Compound & Symmetry & Case & Method & Remark & Result \\
\hline
sulvanite-type Cu$_{3}$NbTe$_{4}$ & - & - & AMSET without the carriers' screening of phonons (r2SCAN's bands fitted to HSE06's, with spin-orbit coupling) & - & Seebeck coefficient calculated with AMSET at 600 K and an electron concentration of 10¹⁹ cm⁻³ -505 μV K⁻¹; polar optical phonon scattering rate of electrons in the pure crystal at 600 K 23.2 per ps \\
tetragonal Ca$_{2}$Pd$_{3}$Bi$_{4}$ & I4/mmm & - & PBEsol & - & formation enthalpy -0.57 eV atom⁻¹ \\
β-FeSO$_{4}$ & - & - & Boltzmann equation in r2SCAN+U & - & coherence fraction κ$_{C}$/κ$_{L}$ at room temperature (r2SCAN+U, BTE) 15.34 %; mean relative phonon linewidth at room temperature (r2SCAN+U) 3.1 % \\
orthorhombic SrLu$_{2}$O$_{4}$ & Pnma & - & HSE06 & - & phonon thermal conductivity along a at room temperature from the BTE with HSE06 force constants 3.58 W/mK; HSE06 phonon thermal conductivity in the b direction at room temperature from Boltzmann transport theory 9.13 W/mK; lattice part of the thermal conductivity parallel to c at room temperature (Boltzmann transport theory, HSE06 hybrid DFT) 3.36 W/mK; thermal-conductivity-weighted median phonon mean free path at room temperature from HSE06 BTE calculations 28.8 nm; orientation-averaged phonon thermal conductivity at room temperature excluding phonon-isotope scattering (BTE with the HSE06 hybrid functional) 5.37 W/mK; four-phonon scattering fraction for heat-carrying phonons at room temperature (BTE, HSE06) 6.7 % \\
tetragonal La$_{2}$CuBi$_{4}$ & P-4m2 & - & r2SCAN & - & calculated density 9.29 g/cm3; energy above the convex hull of competing phases 14 meV/atom; cohesive energy of the solid 3.72 eV atom⁻¹; density of states at the Fermi energy 0.43 per eV per atom \\
orthorhombic CuInSeS & I2$_{1}$2$_{1}$2$_{1}$ & - & Boltzmann equation in the hybrid HSE06 & - & proportion of lattice thermal conductivity due to interband phonon tunnelling at room temperature (Boltzmann transport, HSE06) 1.89 %; lattice thermal conductivity anisotropy ratio κ$_{max}$/κ$_{min}$ at room temperature (BTE, HSE06) 1.07; lattice thermal conductivity along the least conductive direction at room temperature (BTE, HSE06) 5.49 W/mK; mean ratio of phonon linewidth to phonon frequency at room temperature from the Boltzmann equation with HSE06 force constants 2.82 %; average lattice thermal conductivity at room temperature (HSE06) 5.66 W/mK \\
rhombohedral MgHfO$_{3}$ & R-3 & temperature: 300 & Boltzmann equation in PET-MAD, on a structure that the potential relaxed and DFT didn't & - & orientationally averaged κ$_{ph}$ at room temperature from the BTE with MLIP force constants 8.51 W/mK; κ$_{ph}$ at room temperature along the most thermally conductive direction, from the BTE using a machine learning potential (MLP) 8.68 W/mK; lattice thermal conductivity along the least conductive direction at room temperature (BTE, machine-learned potential) 8.43 W/mK; max-to-min anisotropy ratio of the phonon thermal conductivity at room temperature from BTE calculations with a machine-learned force field 1.03; orientation-averaged phonon thermal conductivity at room temperature excluding phonon-isotope scattering (BTE with MLIP force constants) 8.57 W/mK; MLIP-BTE average phonon linewidth normalized by frequency at room temperature 1.85 % \\
orthorhombic La$_{2}$NiSb & Pnma & - & r2SCAN & - & compression modulus 55 GPa \\
tetragonal CaCuSeF & P4/nmm & - & r2SCAN+rVV10 & - & net spin moment 0.00 μ_B/atom \\
rhombohedral Ce$_{6}$ScO$_{12}$ & R-3 & - & r2SCAN & the magnetic order is undecided & net spin moment 0.16 μ_B/atom \\
triclinic Ga$_{2}$GeO$_{5}$ & P-1 & - & r2SCAN & - & phononic thermal conductivity κ$_{ph}$ parallel to the crystallographic a axis at room temperature from the BTE at the r2SCAN level 10.52 W/mK; component of the lattice thermal conductivity tensor along b at room temperature (DFT-r2SCAN, BTE) 8.59 W/mK; lattice contribution to the c-axis thermal conductivity at room temperature from Boltzmann transport theory at the r2SCAN level 10.39 W/mK; r2SCAN BTE mean free path Λ$_{50}$ at 50% thermal conductivity accumulation at room temperature 96.6 nm; isotopically pure average lattice thermal conductivity at room temperature (r2SCAN, BTE) 9.79 W/mK; four-phonon contribution to the total scattering rate of heat-carrying phonons at room temperature (BTE, r2SCAN) 3.8 % \\
orthorhombic AgZnGaTe$_{3}$ & C222$_{1}$ & temperature: 600, bands: hse06, carriers: holes, doping: 19 & strained cells' levels (r2SCAN, without spin-orbit coupling) & - & deformation potential constant for holes 2.3 eV \\
tetragonal CaRuGe & P4/nmm & - & r2SCAN & - & modulus of rigidity (G) 42 GPa; E-modulus 106 GPa \\
monoclinic Ho$_{4}$MgS$_{7}$ & Cm & (001) surface & r2SCAN+rVV10 & - & specific surface energy 0.93 J/m^2 \\
cubic SrSm$_{2}$O$_{4}$ & Fd-3m & - & r2SCAN & - & compression modulus 110 GPa \\
cubic Mg$_{3}$Ni$_{2}$Ga & Fd-3m & - & r2SCAN & - & modulus of rigidity (G) 57 GPa; E-modulus 140 GPa \\